SrTiO<sub>3</sub>/BaZrO<sub>3</sub> superlattice (perovskite structure, (111) orientation), 3 and 1 cation planes in turn, stress-free, space group R3, pseudocubic axes a ≤ b ≤ c | PBEsol on r²SCAN+rVV10 geometries (remark: not checked against measurements) | mean Born effective charge Z*<sub>aa</sub> of Ti: 6.97 e | site-averaged b-axis Born effective charge of titanium: 6.97 e | average Born effective charge of Ti along the c axis: 6.97 e | mean Born effective charge Z*<sub>aa</sub> of Zr: 6.77 e | site-averaged b-axis Born effective charge of zirconium: 6.76 e | average Born effective charge of Zr along the c axis: 6.77 e
SrTiO<sub>3</sub> (perovskite, 4 f.u. cell, 3 Ba in place of Sr), lowest arrangement found, (001) film at -2% biaxial strain, space group P4mm, pseudocubic axes a ≤ b | PBEsol on r²SCAN+rVV10 geometries (remark: not checked against measurements; for one orientation of the dopants) | mean Born effective charge Z*<sub>aa</sub> of Ti: 7.03 e | site-averaged b-axis Born effective charge of titanium: 7.03 e | average Born effective charge of Ti along the c axis: 5.34 e | mean Born effective charge Z*<sub>aa</sub> of O: -3.25 e | site-averaged b-axis Born effective charge of oxygen: -3.25 e | average Born effective charge of O along the c axis: -2.72 e
rutile cell of 8 TiO<sub>2</sub> formula units with 1 Ti replaced with La and 1 Li inserted interstitially, lowest-energy config. found, stress = 0, SG P1, ideal rutile axes, a ≤ b | PBEsol on r²SCAN+rVV10 geometries (remark: not checked against measurements; the rutile cell is partly reconstructed) | mean Born effective charge Z*<sub>aa</sub> of Ti: 4.75 e | site-averaged b-axis Born effective charge of titanium: 5.00 e | average Born effective charge of Ti along the c axis: 6.35 e | mean Born effective charge Z*<sub>aa</sub> of La: 4.23 e | site-averaged b-axis Born effective charge of lanthanum: 4.09 e | average Born effective charge of La along the c axis: 5.27 e
anatase TiO<sub>2</sub>:F (4 F replacing O, 1 Ti vacancy, 8-formula-unit cell), relaxed to zero stress, lowest-energy configuration sampled, SG P2, axes as in ideal anatase, a ≤ b | PBEsol on r²SCAN+rVV10 geometries (remark: not checked against measurements) | mean Born effective charge Z*<sub>aa</sub> of Ti: 5.88 e | site-averaged b-axis Born effective charge of titanium: 5.88 e | average Born effective charge of Ti along the c axis: 5.33 e | mean Born effective charge Z*<sub>aa</sub> of O: -2.85 e | site-averaged b-axis Born effective charge of oxygen: -2.85 e | average Born effective charge of O along the c axis: -2.67 e